First-principles data

Within r2SCAN+D3(BJ), a two-dimensional crystal of Al₂Te₅ (No. 12) (2-layer slab) is found to have a conduction band minimum below the vacuum level of 3.65 eV.
Within r²SCAN, the (100) O₄SnZr surface (No. 119) (4.0 Å slab) is found to have a conduction band minimum below the vacuum level of 4.59 eV.
the (001) GaH₂K surface (No. 63) (4.5 Å slab) was studied in HSE, where its conduction band minimum below the vacuum level equals 1.53 eV.
A neutral astatine vacancy (next to 1 Mg and 2 Sn) in a sheet of At₄MgSn (36 atoms per supercell) was studied in r²SCAN, where its conduction band minimum below the vacuum level equals 3.96 eV.
A neutral zirconium vacancy in a sheet of S₄SnZr (36 atoms per supercell) was studied in GGA-PBEsol (remark: doubtful), where its conduction band minimum below the vacuum level equals 5.12 eV.
A two-dimensional crystal of Br₂NbS₂ (No. 12) (2-layer slab) was studied in rVV10, where its conduction band minimum below the vacuum level equals 4.28 eV.
As substituting for S in a sheet of Ga2SeS (1 in 8) was studied in MS-B86bl, where its conduction band minimum below the vacuum level equals 5.12 eV.
Within vdW-DF2, the (100) GaI₅Na₄ surface (No. 12) (13.1 Å slab) is found to have a conduction band minimum below the vacuum level of 2.26 eV.
Within r²SCAN, a two-dimensional crystal of ReS₄W is found to have a conduction band minimum below the vacuum level of 5.77 eV.
Within GGA-PBEsol, a neutral Cl vacancy in a sheet of CaO4Cl2 (28-atom cell) (remark: doubtful) is found to have a conduction band minimum below the vacuum level of 3.59 eV.
Within GGA-PBEsol, a thin (001)-oriented layer of BrSbSr₂ (t_film ≈ 10 Å, surface ∥ parent {100}_cubic) is found to have a conduction band minimum below the vacuum level of 2.84 eV.
the (100) ordered MgSe₀.₈Te₀.₂ surface (No. 119) (6.4 Å slab) was studied in GGA-PBEsol, where its conduction band minimum below the vacuum level equals 3.40 eV.
Within r²SCAN, the (112̄0) AuRbTe surface (No. 194) (4.7 Å slab) is found to have a conduction band minimum below the vacuum level of 1.92 eV.
the (110) half-Heusler GePdZr surface (8.6 Å slab) was studied in HISS, where its conduction band minimum below the vacuum level equals 3.63 eV.
A (110) film of Cs2CrF6 (about 13 Å thick, with H for the outermost F) was studied in HSE12, where its conduction band minimum below the vacuum level equals 5.83 eV.
Within HSE, the (112̄0) BiKSSe surface (No. 160) (10.4 Å slab) is found to have a conduction band minimum below the vacuum level of 2.87 eV.